DFT results

Calculations on an atomically thin sheet of 10H-PbI2 (layer number N = 1) with r²SCAN+rVV10 yield an IP of 6.6 eV. Calculations on the (110) surface of NbN (I41md) (5.1 Å film) with PET-OMat-S (machine-learned potential) yield a specific surface energy of 2.5 J/m². With DFT (PBEsol), we obtain for B substituting for C (next to 6 Nb) in Ta3Nb2C5 (R-3m) (6.67% B) an electronic density of states near the Fermi level (within about 0.4 eV) of 0.330 states/eV per atom. Calculations on a neutral vacant Cd site (site 2 of 2) in MgCd2ZnO4 (Pm) (32-atom supercell, referenced to the pure elements) with PET-OMat-S (machine-learned potential) yield a defect formation enthalpy ΔH_f of 4.6 eV. With DFT (PBE), we obtain for a (010) surface slab of ZrO2 (approximately 10 Å thick, with Se on the outermost O sites) a calculated lowest direct bandgap of 2.019 eV. Calculations on a neutral vacant Nb site in L12 NbCo3 (simulation box of 32 atoms) with DFT (PBEsol) yield a mean outward NN displacement Δr around the defect of -0.105 Å and a maximum atomic displacement in the host lattice of 0.105 Å. With PBE+D3(BJ), we obtain for an atomically thin sheet of Bi2Sb2S3Te3 (Cm) (2 layers thick) a calculated bandgap of 0.5 eV. With DFT (PBE), we obtain for the (001) facet of MnFe2 (Fmmm) (11.9 Å thick) a work function of 4.6 eV. With DFT (PBEsol), we obtain for the (100) facet of PdSe2 (Pa-3) (12.4 Å thick) an electronic density of states near the Fermi level (within about 0.2 eV) of 0.467 states/eV per atom. Calculations on Si substituting for Sb in LaFe4Sb12 (Im-3) (8.33% Si) with DFT (PBEsol) (remark: doubtful) yield an electronic density of states near the Fermi level (within about 0.4 eV) of 0.526 states/eV per atom and a spin polarization ratio near the Fermi energy of -52.21 %. Calculations on YNb5VSn6 (Cmm2) with r2SCAN meta-GGA yield an electronic density of states near the Fermi level (within about 0.4 eV) of 0.420 states/eV per atom and a ΔE_mix vs. P6/mmm YNb6Sn6 and P6/mmm YV6Sn6 of 9.426 meV per atom. With DFT (PBEsol), we obtain for a neutral Hf-on-Si antisite defect (site 2 of 3) in HfWSn2Si4O16 (P-4m2) (simulation box of 24 atoms) an electronic density of states near the Fermi level (within about 0.4 eV) of 0.187 states/eV per atom.